Computed values

SevenNet-l3i5 (machine-learned potential) run on beryllium monosulfide (P42/mnm), -0.5% uniaxial strain parallel to [001] finished: strain-induced change in total energy = 0.184 meV per atom, σ (uniaxial, tension positive) = -0.777 GPa
r2SCAN+D3(BJ)-ATM run on Al8Ir2RhTi (P4/mmm) finished: V/N = 17.5 A^3/atom
r2SCAN run on Co6Ti4ScLu (I4/mmm), under 5 GPa pressure (remark: without LO-TO splitting) finished: ω_max(Γ) = 333 cm⁻¹
MACE-MPA-0 (machine-learned potential) run on ZnCdMg2S4 (Amm2) finished: V/N = 23.1 A^3/atom
PBEsol run on CaBaOS (P63mc) finished: formation energy per atom = -2.40 eV per atom
AM05 run on YBaS2F (P4/mmm) finished: theoretical minimum direct energy gap = 2.114 eV
rVV10 run on PbFe2I6 (C2/m) (remark: doubtful: two programs disagree under rVV10) finished: theoretical E_gap = 0.26 eV
MACE-MPA-0 (machine-learned potential) run on silver thioaluminate (P42/m) finished: lowest ω_opt(Γ) (< 0 if imaginary) = 47.07 cm⁻¹
HSE06 run on NaRbCsP (P63mc) finished: formation energy per atom = -0.24 eV per atom
PBEsol+DMFT run on CoRh5 (P4/mmm) finished: maximum long-time d-shell magnetic moment in the paramagnetic phase = 0.896 μB, largest instantaneous d-shell moment m_inst = 1.726 μB, m*/m_band = 1.625
r2SCAN+D4 run on GaIn3PSb3 (R3m), under 1 GPa pressure finished: N(E) within ~0.2 eV of EF = 0.029 states/eV per atom
AM05 run on NiRhNb (I4mm) (remark: doubtful: it includes the strain energy of another functional's geometry) finished: formation energy per atom = -0.32 eV per atom
r2SCAN run on ZnMg2O3 (Immm), +0.8% uniaxial strain parallel to [001] finished: theoretical minimum direct energy gap = 4.310 eV
PBEsol run on CoRuVSi3 (R3m), (0001) biaxial strain, ε = +1% finished: V/N = 14.0 A^3/atom
HSE06 run on CuIrMg4 (I422) finished: bulk modulus B = 69 GPa
HSE06 run on SrCaSc2N2O2 (Pm) finished: V/N = 16.6 A^3/atom
rev-vdW-DF2 run on zirconium disulphide (R-3m), (0001) biaxial strain, ε = -2% finished: V/N = 22.1 A^3/atom
r2SCAN+D4 run on Hg3Na2KSbP (R3m) finished: N(E) within ~0.2 eV of EF = 0.376 states/eV per atom
r2SCAN run on CoGeSi (P21/m) finished: V/N = 13.4 A^3/atom
revTPSS run on Sn2Pd (Fm-3m), -1.5% uniaxial strain parallel to [001] finished: N(E) within ~0.2 eV of EF = 0.388 states/eV per atom, ⟨vF⟩ = 9.555 10⁵ m/s, strain-induced change in total energy = 0.862 meV per atom, σ (uniaxial, tension positive) = -0.795 GPa
PET-OMAD-S (machine-learned potential) run on LaAgMgIn4 (P4/mmm) finished: elastic tensor component C44 = 30.00 GPa, maximum zone-centre vibrational frequency of the computational cell = 194.3 cm⁻¹, energy of mixing ΔE_mix (reference states: LaAgIn5 and LaAgMg5, both in space group P4/mmm) = -51.94 meV per atom, ν_VRH = 0.283, longitudinal wave velocity of the polycrystalline aggregate = 3.645 km s⁻¹, transverse sound velocity vt of the polycrystalline aggregate = 2.005 km s⁻¹
PBEsol run on TiNb3Ta2C6 (P3m1) finished: elastic tensor component C33 = 557.4 GPa, elastic tensor component C44 = 251.2 GPa, ν_VRH = 0.220, longitudinal wave velocity of the polycrystalline aggregate = 7.912 km s⁻¹, transverse sound velocity vt of the polycrystalline aggregate = 4.738 km s⁻¹, θD from the mean sound velocity = 705.7 K
r2SCAN run on CrAg2O2 (P-3m1) (remark: without LO-TO splitting) finished: ω_max(Γ) = 582 cm⁻¹
ωB97X run on CsPbBr3 (R-3c) finished: theoretical minimum direct energy gap = 6.660 eV